{"compound": "Ba₃Fe₂O₈", "space_group": "C2/m, no. 12", "method": "r²SCAN+U", "shear modulus [GPa]": 28, "Young's modulus [GPa]": 76}